Computed values

| Crystal | System | Theory | Remark | Result |
|---|---|---|---|---|
| SiI$_3$OC(CH$_3$)(CHC(CH$_3$)(O))* → acac* + SiI$_3$* on the Si-terminated (011) surface of MnP-type RhSi (b < a < c) | acac: acetylacetonate | r2SCAN+rVV10//rev-vdW-DF2 | the same calculation in rev-vdW-DF2 missed its lab check; a lower, chelated state may have been missed; only an estimate, as no saddle converged; a reactant or product has no intact minimum; further bonds break past the saddle | E$_a$ from the adsorbed reactant 0.71 eV |
| dissociation step *CCCCC → *CCC + *C2 on the (0001) facet of Ru | - | RPBE//rev-vdW-DF2 | the barrier may be too low, as DFT didn't follow the whole path | E$_a$ from the adsorbed reactant 1.20 eV |
| SiF* + * → F* + Si* on Mo(321), with * a surface site | - | optB88-vdW//rev-vdW-DF2 | the same calculation in rev-vdW-DF2 missed its lab check | E$_a$ from the adsorbed reactant 0.49 eV |
| Ni(CH$_2$CHCH$_2$)(CH$_2$CHCH)(a) → Ni(CH$_2$CHCH$_2$)(a) + CH$_2$CHCH(a), NiAl(110), Al/Ni termination | - | optB88-vdW//rev-vdW-DF2 | the same calculation in rev-vdW-DF2 missed its lab check; the saddle has no imaginary mode on a rigid slab | E$_a$ from the adsorbed reactant 0.53 eV |
| Cl loss from SiHCl$_2$* to give SiHCl* and Cl* on the Si-terminated (10$\bar{1}$1) facet of hexagonal-phase MoSi$_2$ | - | rev-vdW-DF2 | this method missed its lab check | E$_a$ from the adsorbed reactant 0.04 eV |
| SiFCH$_3$* → CH$_3$* + SiF* on Si-terminated Mo$_3$Si(110) | - | RPBE//rev-vdW-DF2 | - | E$_a$ from the adsorbed reactant 1.09 eV |
| RhH(PF$_3$)$_4$(ads) → Rh(PF$_3$)$_4$(ads) + H(ads) on RhAl(110) with mixed Al/Rh termination | - | rev-vdW-DF2 | this method missed its lab check; further bonds break past the saddle | E$_a$ from the adsorbed reactant 0.23 eV; TS energy vs. gas-phase reactant -0.34 eV |
| the reaction Ru(OH)* → Ru* + OH* on Al-terminated RuAl(100) | - | r2SCAN+rVV10//rev-vdW-DF2 | the same calculation in rev-vdW-DF2 missed its lab check | E$_a$ from the adsorbed reactant 0.23 eV |
| CH$_2$OH(a) → CH$_2$(a) + OH(a), Al$_3$Sc(111), Al/Sc termination | - | rev-vdW-DF2 | this method missed its lab check | E$_a$ from the adsorbed reactant 0.54 eV |
| AlH(CH$_3$)$_2$Br_ads → AlH(CH$_3$)$_2$_ads + Br_ads on aluminum-terminated Al$_3$Ti(110) | - | rev-vdW-DF2 | this method missed its lab check | E$_a$ from the adsorbed reactant 0.18 eV |
| the reaction cyclo[C(CH3)(NCH3)N(CH3)SiH]* → SiHC(CH3)(NCH3)2* on Ir(111) | - | rev-vdW-DF2 | this method missed its lab check; a bond is so stretched that an adsorbate may be little more than its pieces; only an estimate, as no saddle converged; a reactant or product has no intact minimum; further bonds break past the saddle | E$_a$ from the adsorbed reactant 1.17 eV |
| the reaction Mo(NH)(CO)* → MoN(CO)* + H* on Mo/N-terminated β-Mo2N(001) | - | optB88-vdW//rev-vdW-DF2 | the same calculation in rev-vdW-DF2 missed its lab check | E$_a$ from the adsorbed reactant 1.35 eV |
| F-transfer step from adsorbed SiHF$_3$ to the Rh(211) surface, SiHF$_3$* → SiHF$_2$* + F* | - | RPBE//rev-vdW-DF2 | it probably has a faster way to split; DFT didn't follow the whole path; the reactant is unbound in this method, so this means little | E$_a$ from the adsorbed reactant 0.84 eV |
| OSiO(ads) → SiO(ads) + O(ads) on Si-terminated C54-phase TiSi$_2$(111) | - | r2SCAN+rVV10//rev-vdW-DF2 | the same calculation in rev-vdW-DF2 missed its lab check; the surface itself rearranges | E$_a$ from the adsorbed reactant 0.61 eV |
| the reaction Ti(CH3CH(CH2)CH3)Br3* → TiBr3* + CH3CH(CH2)CH3* on Al-terminated γ-TiAl(110) | - | rev-vdW-DF2 | this method missed its lab check | E$_a$ from the adsorbed reactant 0.39 eV |
| ScSi(010) surface reaction cyclo[C(CH$_3$)CH$_2$CH$_2$CH$_2$CH](ad) → cyclo[C(CH$_3$)CH$_2$CH$_2$CHCH](ad) + H(ad) (Sc/Si-terminated, axis convention c < a < b) | - | rev-vdW-DF2 | this method missed its lab check; the program warned about an electronic state | E$_a$ from the adsorbed reactant 0.63 eV; TS energy vs. gas-phase reactant -0.24 eV |